DFT results

Within MS1, TiB (No. 62) is found to have a calculated E_gap of 0.00 eV. Experimentally, it has a band gap of 0 eV (a metal, no gap).
Within r²SCAN+D3(BJ), TaYS4 (No. 10) is found to have a calculated E_gap of 0.48 eV.
TaNbPd2 (Pccm) (2 + 2 superlattice) was studied in PET-MAD-S 1.6 (machine-learned potential), where its volume per atom equals 16.5 Å3/atom.
Within GGA-PBEsol, Zn2Ni2SrBaSi4 (No. 21) is found to have a volume per atom of 17.6 Å3/atom.
AlCoFeMnSc2 (No. 10) ((2,2) superlattice) was studied in PET-OMat-S (machine-learned potential), where its volume per atom equals 14.9 Å3/atom.
MoPd3 (I4/mmm) was studied in DFT-LDA, where its DOS near E_F (about ±0.4 eV) equals 0.773 states/eV per atom.
Within HSE, HfZrNi2Si4 (P4mm) is found to have a formation energy from the elements of -0.66 eV per atom.
Within GGA-PBEsol, SnIrSe (No. 14) is found to have a formation energy from the elements of -0.44 eV per atom.
Within GGA-PBEsol, CoPdPt6Ge4 (Pm) is found to have a DOS near E_F (about ±0.4 eV) of 0.360 states/eV per atom.
Within DFT-LDA, InPtBaGe2 (No. 107) is found to have a DOS near E_F (about ±0.4 eV) of 0.341 states/eV per atom.
AuPdVTa5 (No. 6) ((2,2) superlattice) was studied in GGA-PBEsol, where its volume per atom equals 16.6 Å3/atom.
Zn2IrRuMg2 (No. 38) ((1,1) superlattice) was studied in GGA-PBEsol, where its calculated E_gap equals 0.00 eV.